exchange reaction TaH₂Br₃(g) + BH₃(g) → TaH₃Br₂(g) + BH₂Br(g); collision-limit rate theory on PBE0-D3(BJ)//ωB97X-D3(BJ) (remark: not checked against measurements; no saddle was found, and the real rate may be far lower; the pair may be trapped as a complex); log10 of an upper limit on the rate constant (cm³ molecule⁻¹ s⁻¹) at 100 °C in the high-pressure limit -17.1; log10 of an upper limit on the rate constant (cm³ molecule⁻¹ s⁻¹) at 200 °C in the high-pressure limit -15.1; log10 of an upper limit on the rate constant (cm³ molecule⁻¹ s⁻¹) at 300 °C in the high-pressure limit -13.7; log10 of an upper limit on the rate constant (cm³ molecule⁻¹ s⁻¹) at 400 °C in the high-pressure limit -12.8
Cu(100) (clean surface), C atom (bonded to O and 2 C, and to Cu of the surface; C-O 1.44 Å, C-C 1.47 to 1.51 Å, C-surface Cu 2.00 Å) of intact adsorbed hexafluoroacetylacetone (enol), coverage = 0.99/nm2; r2SCAN on r2SCAN+rVV10 geometries; Bader charge on C in the ground state 0.35 e; atoms-in-molecules (AIM) charge on C with the core vacancy present and its charge counted -0.53 e; adsorbate's uptake of Bader electrons in response to core ionisation (overstates the charge transfer) 0.74
monoclinic HfO2 (space group P21/c), Nb on Hf's site next to Sn on Hf's site, charge 0, spin 1/2, about C1 symmetry, nucleus: Hf with 7 O at 2.05 to 2.26 Å, 4.04 Å from the atom with the most spin; DD-PBE0 on HSE06 geometries (remark: hardly checked against measurements for such a metal; the isotropic part lacks core polarization); isotropic component of the ¹⁷⁷Hf hyperfine tensor 5.38 MHz; axial part (A∥ − A_iso)/2 of the ¹⁷⁷Hf hyperfine tensor 0.55 MHz
Si(OEt)4 adsorbed on W(110), with half a layer of O in threefold hollows (2×1), coverage 0.88 per nm², intact; r2SCAN+rVV10; Bader charge on the adsorbate (net, positive for electron loss) 0.03 e; Φ(with adsorbate) − Φ(without adsorbate) -1.08 eV